clean Ru(0001) surface, bis(ethylcyclopentadienyl)ruthenium adsorbed on a full inhibitor layer of hexanethiol (bound by HexSH → C6H13S* + ½ H2; 5.7 per nm²), less one molecule per cell,, 1.57 nm² periodic slab, gas held at 10 Pa by transition-state theory on optB88-vdW//r²SCAN+rVV10 (remark: not checked against measurements; with estimated vibrations) -> log10 θ$_{eq}$ of the intact molecule at 250 °C, neglecting reactions -7.0
m-HfO$_2$($\bar{1}$11) with surface chlorine in both bridging (6.9 nm⁻²) and terminal (2.3 nm⁻²) positions, Mo(CO)6 adsorbed, 1.31 nm² surface unit cell by r²SCAN+rVV10 (remark: not checked against measurements; includes the strain of a crowded layer) -> molecular E$_{ads}$, negative for exothermic adsorption -0.48 eV
bare TiN(100), reaction MoCl5 → MoCl4* + Cl* at a full inhibitor layer of octylphosphonic acid (bound by OctPO3H2 → PC8H18O3* + ½ H2; 5.0 per nm²), 1.78 nm² cell, gas at 10 Pa by transition-state theory on optB88-vdW//r²SCAN+rVV10 (remark: not checked against measurements; an unconfirmed saddle; the adsorbed precursor is ionized, so this holds only at about one per cell; with estimated vibrations) -> activation energy for reaction out of the adsorbed state from the Arrhenius equation at 400 °C 1.16 eV, log10[k(400 °C)/s⁻¹] for the adsorbed precursor state reacting 2.1, log10 of the site-normalised forward rate (s⁻¹) at 400 °C, reverse step neglected -3.4
bare W(110), H2O adsorbed on a full inhibitor layer of C6H6 (bound by C6H6 → C6H5* + ½ H2; 2.7 per nm²), 1.48 nm² cell by optB88-vdW//r²SCAN+rVV10 (remark: r2SCAN+rVV10 missed its lab check on layers' densities and losses; includes a rearrangement of the surface) -> molecular E$_{ads}$, negative for exothermic adsorption -0.26 eV
amorphous SiO$_2$ surface with an OH density of 4.1 nm⁻², tris(methylcyclopentadienyl)yttrium adsorbed on a full inhibitor layer of (dimethylamino)trimethylsilane (bound by SiMe3(NMe2) + H* → SiC3H9* + C2H7N; 2.8 per nm²), less one molecule per cell,, 1.45 nm² surface unit cell by optB88-vdW//r²SCAN+rVV10 (remark: not checked against measurements; one patch of a glass that a learned potential made; the slab has a lower form) -> molecular E$_{ads}$, negative for exothermic adsorption -1.27 eV
bare Cu(111), reaction AlH3(NMe3) → AlH2(NMe3)* + H* (AlH3(NMe3) = trihydrido(trimethylamine)aluminium) at a full inhibitor layer of aniline (bound by aniline → C6H6N* + ½ H2; 5.4 per nm²), 1.48 nm² cell, gas at 10 Pa by transition-state theory on r²SCAN+rVV10 (remark: not checked against measurements; a lower path may exist; from a constrained structure, not a true saddle; the final products' energy is unknown; with estimated vibrations) -> log10 of the net turnover frequency in s⁻¹ at 150 °C, neglecting competing reactions -44.2, log10 of the net turnover frequency in s⁻¹ at 250 °C, neglecting competing reactions -35.8, log10 of the net turnover frequency in s⁻¹ at 350 °C, neglecting competing reactions -30.0